Ba3Bi2MnO9 (P-3m1); r2SCAN+U; n(Mn 3d) per atom summed over filled states: 4.9; band center ε_3d − EF of occupied Mn states: -3.90 eV; n(O 2p) per atom summed over filled states: 5.1; band center ε_2p − EF of occupied O states: -2.85 eV
Br2Ca3Cl6Mg (C2/m); r2SCAN+rVV10; n(Br 4p) per atom summed over filled states: 5.7; occupied Br 4p band center relative to the valence band maximum: -0.91 eV; n(Cl 3p) per atom summed over filled states: 5.8; occupied Cl 3p band center relative to the valence band maximum: -1.49 eV
Bi2Pd8Te (C2/m); r2SCAN; n(Pd 4d) per atom summed over filled states: 9.4; band center ε_4d − EF of occupied Pd states: -2.71 eV; n(Bi 6s) per atom summed over filled states: 1.7; band center ε_6s − EF of occupied Bi states: -11.24 eV; n(Bi 6p) per atom summed over filled states: 3.1; band center ε_6p − EF of occupied Bi states: -3.97 eV
AsHfPd (P-62m); r2SCAN; n(Hf 5d) per atom summed over filled states: 3.1; band center ε_5d − EF of occupied Hf states: -3.22 eV; n(Pd 4d) per atom summed over filled states: 9.1; band center ε_4d − EF of occupied Pd states: -4.22 eV; n(As 4s) per atom summed over filled states: 1.5; band center ε_4s − EF of occupied As states: -12.86 eV
GaTi12Zn3 (P4/mmm); r2SCAN; n(Ti 3d) per atom summed over filled states: 3.0; band center ε_3d − EF of occupied Ti states: -1.18 eV; n(Zn 3d) per atom summed over filled states: 9.9; band center ε_3d − EF of occupied Zn states: -6.98 eV; n(Ga 4s) per atom summed over filled states: 1.2; band center ε_4s − EF of occupied Ga states: -7.00 eV
La3Pt5Zn6 (Pmmn); r2SCAN; n(Zn 3d) per atom summed over filled states: 10; band center ε_3d − EF of occupied Zn states: -7.42 eV
CrMo2 (P-3m1); r2SCAN; n(Mo 4d) per atom summed over filled states: 5.2; band center ε_4d − EF of occupied Mo states: -2.78 eV; n(Cr 3d) per atom summed over filled states: 4.9; band center ε_3d − EF of occupied Cr states: -2.33 eV
Rh4SbSc3 (R-3m); r2SCAN; n(Sb 5p) per atom summed over filled states: 3.5; band center ε_5p − EF of occupied Sb states: -4.64 eV